Computed values

Task: estimate the LAK + Boltzmann transport result for CsCl-type RhAl(110) capped with a thin melt-quenched TaN layer (layer coverage 44 nm⁻², mean over 2 configurations, surface supercell area 100 Å²) (remark: the same calculation in r2SCAN missed its lab check on pure metals; a learned potential made the layer; a wider cell would probably scatter more).
Answer: diffuseness 1 - p of electron scattering (share of drift momentum lost, 0 if specular) 0.522, added resistivity times thickness per surface of a thick film (averaged over current directions) 15.28 μΩ cm nm, added resistivity times thickness per surface of a thick film (current along [001]) 17.86 μΩ cm nm and added resistivity times thickness per surface of a thick film (current along [1-10]) 12.89 μΩ cm nm